{"compound": "layered hexagonal (held flat) Zn0.67Mg0.33O with Ti on 4.17% of the cation sites and compensating vacancies on 4.17% of the cation sites", "system": "stress-free, one quasi-random Zn28Mg16Ti2O48 cell", "method": "r²SCAN+rVV10", "mean Bader charge of Zn [e]": 1.30, "mean Bader charge of Mg [e]": 1.74, "mean Bader charge of Ti [e]": 2.27, "mean Bader charge of O [e]": -1.44}